Calculated properties

1. amorphous InGaZnO4 of low density (5.24 g/cm³), O atom (bonded to 2 In and 2 Zn; 3.32 Å from the defect) at interstitial H (charge +1; as a hydroxyl; nearest metals Zn at 2.5 Å, Zn at 2.5 Å, In at 2.8 Å, In at 2.8 Å and Ga at 2.9 Å): r2SCAN meta-GGA (remark: not checked against measurements; a learned potential made the glass; includes a lasting rearrangement of the glass; without the cell's charged background, about 0.2 eV higher per unit of positive charge; with the core hole its sign may differ) initial-state O 1s binding-energy shift (relative to its element's mean in the defect-free film) 0.04 eV, initial-state O 1s binding-energy shift (relative to the same atom without the defect) 0.02 eV